Simulation summary

According to r2SCAN meta-GGA, ZrTiWSi6 (P2) (-1.5% biaxial strain in the (001) plane) has a maximum first-shell bond length around tungsten of 2.767 Å and a lattice strain perpendicular to the (001) planes of 0.655 %.